Computed values

According to HSE, TiGaF5 [#15] has a theoretical widest gap near the Fermi level of 2.651 eV and a theoretical gap between filled and empty levels of 2.651 eV.

According to HSE, Cs2GeCl5Br [I4mm] (remark: doubtful) has a theoretical widest gap near the Fermi level of 3.082 eV.